Q: What does r2SCAN give for the (11-20) facet of Pt₂CdSn in P-6m2 (film thickness 6.2 Å) (remark: doubtful: it includes the strain energy of another functional's geometry)?
A: The surface energy σ is 1.06 J/m².

Q: What does PBE give for the (010) facet of W₄Ag in Fmmm (film thickness 6.7 Å)?
A: The surface energy σ is 2.61 J/m².

Q: What does r2SCAN give for the (001) surface of TaMoO4 in P21/c (7.4 Å film) (remark: doubtful: it includes the strain energy of another functional's geometry)?
A: The surface energy σ is 1.38 J/m².

Q: What does PBEsol give for the (001) facet of scheelite-type hafnium germanate (film thickness 7.8 Å)?
A: The surface energy σ is 1.14 J/m².